{"compound": "Cu[B(OH)4]Cl", "space_group": "P4/n", "method": "DFT-r2SCAN", "vibrational free energy at 50 K [meV atom⁻¹]": 170, "vibrational free energy at 100 K [meV atom⁻¹]": 168, "vibrational free energy at 200 K [meV atom⁻¹]": 162, "vibrational free energy at 298 K [meV atom⁻¹]": 150, "vibrational free energy at 600 K [meV atom⁻¹]": 90, "vibrational free energy at 1000 K [meV atom⁻¹]": -34}
{"compound": "cubic Fr₂LiBiBr₆", "space_group": "No. 225", "method": "r²SCAN+rVV10", "vibrational free energy at 50 K [meV atom⁻¹]": 13, "vibrational free energy at 100 K [meV atom⁻¹]": 2, "vibrational free energy at 200 K [meV atom⁻¹]": -35, "vibrational free energy at 298 K [meV atom⁻¹]": -85, "vibrational free energy at 600 K [meV atom⁻¹]": -280, "vibrational free energy at 1000 K [meV atom⁻¹]": -599}
{"compound": "monoclinic Mn₂TiS₄", "space_group": "No. 12", "method": "DFT-r2SCAN", "vibrational free energy at 50 K [meV atom⁻¹]": 38, "vibrational free energy at 100 K [meV atom⁻¹]": 35, "vibrational free energy at 200 K [meV atom⁻¹]": 20, "vibrational free energy at 298 K [meV atom⁻¹]": -5, "vibrational free energy at 600 K [meV atom⁻¹]": -125, "vibrational free energy at 1000 K [meV atom⁻¹]": -341}
{"compound": "Mg3Mn2Al18", "space_group": "Fd-3m", "method": "DFT-r2SCAN", "vibrational free energy at 50 K [meV atom⁻¹]": 43, "vibrational free energy at 100 K [meV atom⁻¹]": 42, "vibrational free energy at 200 K [meV atom⁻¹]": 30, "vibrational free energy at 298 K [meV atom⁻¹]": 9, "vibrational free energy at 600 K [meV atom⁻¹]": -98, "vibrational free energy at 1000 K [meV atom⁻¹]": -298}
{"compound": "monoclinic Ag₃FeV₂O₈", "space_group": "No. 15", "method": "r²SCAN+U", "vibrational free energy at 50 K [meV atom⁻¹]": 59, "vibrational free energy at 100 K [meV atom⁻¹]": 56, "vibrational free energy at 200 K [meV atom⁻¹]": 41, "vibrational free energy at 298 K [meV atom⁻¹]": 18, "vibrational free energy at 600 K [meV atom⁻¹]": -89, "vibrational free energy at 1000 K [meV atom⁻¹]": -287}
{"compound": "orthorhombic Li₃Sr₂TaN₄", "space_group": "No. 58", "method": "DFT-r2SCAN", "vibrational free energy at 50 K [meV atom⁻¹]": 64, "vibrational free energy at 100 K [meV atom⁻¹]": 62, "vibrational free energy at 200 K [meV atom⁻¹]": 52, "vibrational free energy at 298 K [meV atom⁻¹]": 34, "vibrational free energy at 600 K [meV atom⁻¹]": -56, "vibrational free energy at 1000 K [meV atom⁻¹]": -232}
{"compound": "monoclinic NiP2", "space_group": "C2/c", "method": "DFT-r2SCAN", "vibrational free energy at 50 K [meV atom⁻¹]": 56, "vibrational free energy at 100 K [meV atom⁻¹]": 55, "vibrational free energy at 200 K [meV atom⁻¹]": 46, "vibrational free energy at 298 K [meV atom⁻¹]": 29, "vibrational free energy at 600 K [meV atom⁻¹]": -63, "vibrational free energy at 1000 K [meV atom⁻¹]": -241}
{"compound": "La2MgZnS5", "space_group": "Cmc21", "method": "DFT-r2SCAN", "vibrational free energy at 50 K [meV atom⁻¹]": 35, "vibrational free energy at 100 K [meV atom⁻¹]": 32, "vibrational free energy at 200 K [meV atom⁻¹]": 15, "vibrational free energy at 298 K [meV atom⁻¹]": -12, "vibrational free energy at 600 K [meV atom⁻¹]": -137, "vibrational free energy at 1000 K [meV atom⁻¹]": -362}
{"compound": "cubic Cs₂KCrF₆", "space_group": "No. 225", "method": "r²SCAN+U", "vibrational free energy at 50 K [meV atom⁻¹]": 40, "vibrational free energy at 100 K [meV atom⁻¹]": 35, "vibrational free energy at 200 K [meV atom⁻¹]": 17, "vibrational free energy at 298 K [meV atom⁻¹]": -12, "vibrational free energy at 600 K [meV atom⁻¹]": -140, "vibrational free energy at 1000 K [meV atom⁻¹]": -369}
{"compound": "Sr2Ni(SeO3)2Cl2", "space_group": "P21/c", "method": "r²SCAN+U", "vibrational free energy at 50 K [meV atom⁻¹]": 54, "vibrational free energy at 100 K [meV atom⁻¹]": 51, "vibrational free energy at 200 K [meV atom⁻¹]": 37, "vibrational free energy at 298 K [meV atom⁻¹]": 14, "vibrational free energy at 600 K [meV atom⁻¹]": -94, "vibrational free energy at 1000 K [meV atom⁻¹]": -295}
{"compound": "tetragonal CaRh₂P₂", "space_group": "No. 139", "method": "DFT-r2SCAN", "vibrational free energy at 50 K [meV atom⁻¹]": 39, "vibrational free energy at 100 K [meV atom⁻¹]": 37, "vibrational free energy at 200 K [meV atom⁻¹]": 23, "vibrational free energy at 298 K [meV atom⁻¹]": 0.0, "vibrational free energy at 600 K [meV atom⁻¹]": -115, "vibrational free energy at 1000 K [meV atom⁻¹]": -326}
{"compound": "NaCdVO4", "space_group": "Cmcm", "method": "DFT-r2SCAN", "vibrational free energy at 50 K [meV atom⁻¹]": 63, "vibrational free energy at 100 K [meV atom⁻¹]": 61, "vibrational free energy at 200 K [meV atom⁻¹]": 48, "vibrational free energy at 298 K [meV atom⁻¹]": 28, "vibrational free energy at 600 K [meV atom⁻¹]": -71, "vibrational free energy at 1000 K [meV atom⁻¹]": -258}
{"compound": "rhombohedral Ca₄RhO₆", "space_group": "No. 167", "method": "DFT-r2SCAN", "vibrational free energy at 50 K [meV atom⁻¹]": 58, "vibrational free energy at 100 K [meV atom⁻¹]": 56, "vibrational free energy at 200 K [meV atom⁻¹]": 48, "vibrational free energy at 298 K [meV atom⁻¹]": 31, "vibrational free energy at 600 K [meV atom⁻¹]": -60, "vibrational free energy at 1000 K [meV atom⁻¹]": -236}
{"compound": "orthorhombic KF·2H₂O", "space_group": "No. 26", "method": "r²SCAN+rVV10", "vibrational free energy at 50 K [meV atom⁻¹]": 182, "vibrational free energy at 100 K [meV atom⁻¹]": 180, "vibrational free energy at 200 K [meV atom⁻¹]": 170, "vibrational free energy at 298 K [meV atom⁻¹]": 155, "vibrational free energy at 600 K [meV atom⁻¹]": 79, "vibrational free energy at 1000 K [meV atom⁻¹]": -64}
{"compound": "chalcopyrite copper iron disulfide", "method": "DFT-r2SCAN", "vibrational free energy at 50 K [meV atom⁻¹]": 39, "vibrational free energy at 100 K [meV atom⁻¹]": 36, "vibrational free energy at 200 K [meV atom⁻¹]": 19, "vibrational free energy at 298 K [meV atom⁻¹]": -7, "vibrational free energy at 600 K [meV atom⁻¹]": -128, "vibrational free energy at 1000 K [meV atom⁻¹]": -348}
{"compound": "monoclinic Y₂GeTe₄", "space_group": "No. 12", "method": "r²SCAN+rVV10", "vibrational free energy at 50 K [meV atom⁻¹]": 18, "vibrational free energy at 100 K [meV atom⁻¹]": 10, "vibrational free energy at 200 K [meV atom⁻¹]": -19, "vibrational free energy at 298 K [meV atom⁻¹]": -60, "vibrational free energy at 600 K [meV atom⁻¹]": -231, "vibrational free energy at 1000 K [meV atom⁻¹]": -518}
{"compound": "rhombohedral TlLuTe₂", "space_group": "No. 166", "method": "r²SCAN+rVV10", "vibrational free energy at 50 K [meV atom⁻¹]": 13, "vibrational free energy at 100 K [meV atom⁻¹]": 3, "vibrational free energy at 200 K [meV atom⁻¹]": -32, "vibrational free energy at 298 K [meV atom⁻¹]": -79, "vibrational free energy at 600 K [meV atom⁻¹]": -269, "vibrational free energy at 1000 K [meV atom⁻¹]": -581}
{"compound": "monoclinic Au₂Ga₂Se₃S", "space_group": "No. 5", "method": "DFT-r2SCAN", "vibrational free energy at 50 K [meV atom⁻¹]": 26, "vibrational free energy at 100 K [meV atom⁻¹]": 19, "vibrational free energy at 200 K [meV atom⁻¹]": -7, "vibrational free energy at 298 K [meV atom⁻¹]": -44, "vibrational free energy at 600 K [meV atom⁻¹]": -200, "vibrational free energy at 1000 K [meV atom⁻¹]": -466}
{"compound": "orthorhombic Cs₂VF₆", "space_group": "No. 63", "method": "r²SCAN+U", "vibrational free energy at 50 K [meV atom⁻¹]": 42, "vibrational free energy at 100 K [meV atom⁻¹]": 37, "vibrational free energy at 200 K [meV atom⁻¹]": 17, "vibrational free energy at 298 K [meV atom⁻¹]": -13, "vibrational free energy at 600 K [meV atom⁻¹]": -144, "vibrational free energy at 1000 K [meV atom⁻¹]": -375}
{"compound": "trigonal AgNiGaF₆", "space_group": "No. 163", "method": "r²SCAN+U", "vibrational free energy at 50 K [meV atom⁻¹]": 50, "vibrational free energy at 100 K [meV atom⁻¹]": 47, "vibrational free energy at 200 K [meV atom⁻¹]": 33, "vibrational free energy at 298 K [meV atom⁻¹]": 11, "vibrational free energy at 600 K [meV atom⁻¹]": -98, "vibrational free energy at 1000 K [meV atom⁻¹]": -299}
{"compound": "tetragonal SrVO₃", "space_group": "No. 140", "method": "r²SCAN+U", "vibrational free energy at 50 K [meV atom⁻¹]": 59, "vibrational free energy at 100 K [meV atom⁻¹]": 58, "vibrational free energy at 200 K [meV atom⁻¹]": 48, "vibrational free energy at 298 K [meV atom⁻¹]": 30, "vibrational free energy at 600 K [meV atom⁻¹]": -62, "vibrational free energy at 1000 K [meV atom⁻¹]": -240}
{"compound": "orthorhombic W₃Mo", "space_group": "No. 71", "method": "DFT-r2SCAN", "vibrational free energy at 50 K [meV atom⁻¹]": 32, "vibrational free energy at 100 K [meV atom⁻¹]": 29, "vibrational free energy at 200 K [meV atom⁻¹]": 13, "vibrational free energy at 298 K [meV atom⁻¹]": -14, "vibrational free energy at 600 K [meV atom⁻¹]": -141, "vibrational free energy at 1000 K [meV atom⁻¹]": -369}
{"compound": "Ba3HfSn2O9", "space_group": "P-3m1", "method": "DFT-r2SCAN", "vibrational free energy at 50 K [meV atom⁻¹]": 54, "vibrational free energy at 100 K [meV atom⁻¹]": 52, "vibrational free energy at 200 K [meV atom⁻¹]": 40, "vibrational free energy at 298 K [meV atom⁻¹]": 19, "vibrational free energy at 600 K [meV atom⁻¹]": -83, "vibrational free energy at 1000 K [meV atom⁻¹]": -275}
{"compound": "orthorhombic K₂PdSe₂", "space_group": "No. 71", "method": "r²SCAN+rVV10", "vibrational free energy at 50 K [meV atom⁻¹]": 23, "vibrational free energy at 100 K [meV atom⁻¹]": 18, "vibrational free energy at 200 K [meV atom⁻¹]": -6, "vibrational free energy at 298 K [meV atom⁻¹]": -42, "vibrational free energy at 600 K [meV atom⁻¹]": -195, "vibrational free energy at 1000 K [meV atom⁻¹]": -458}